| formula | symmetry | theory | remark | calculated band gap [eV] | observed |
|---|---|---|---|---|---|
| tetragonal TiBaO3 | - | HSE06 | - | 3.4 | band gap = 3.1 eV (single crystal) |
| monoclinic SnHgPb2Se4 | P2/m, no. 10 | rVV10 | - | 0.0 | - |
| monoclinic ordered Hf0.5Ti0.5SSe | P2/m, no. 10 | HSE06+D3(BJ) | - | 0.5 | - |
| triclinic AlSb3Nb4O16 | P1, no. 1 | HSE06 | doubtful: the cell isn't fully relaxed | 3.3 | - |